According to ωB97M-V//ωB97X-D3(BJ), the electron-induced ion-pair dissociation of gaseous CoCl(CO)2 into CO⁺ and CoCl(CO)⁻ (remark: not checked against measurements; unsure, as CCSD(T) disagrees; spin-contaminated) has a thermodynamic threshold (T = 0 K) of 13.41 eV.
At the PBE0-D3(BJ)//ωB97X-D3(BJ) level, gaseous WFCl (name: chlorofluorotungsten) (remark: not checked against measurements; includes a large, rough spin-orbit shift; a ground state's spin is unsure) shows a vertical IP of 8.18 eV.
At the scalar-relativistic r²SCAN level, an isolated Li⁰–Cs⁰ atom pair (lowest electronic state found, the interaction energy over the bare nuclei's repulsion) (remark: not checked against measurements) shows a Coulomb screening function at an internuclear distance of 2.4 Å of 0.000892, a Coulomb screening function at an internuclear distance of 2.6 Å of 0.000459, a Coulomb screening function at an internuclear distance of 2.8 Å of 7.82e-05 and a Coulomb screening function at an internuclear distance of 3 Å of -0.000242.
At the r2SCAN meta-GGA level, Ge-doped InAs (F-43m, 5.6×10²⁰ cm⁻³, 3.12% of In sites substituted) (periodic array of neutral dopants, at the undoped r2SCAN+rVV10 lattice, no spin-orbit coupling) (remark: not checked against measurements) shows a free-electron count per dopant of 1.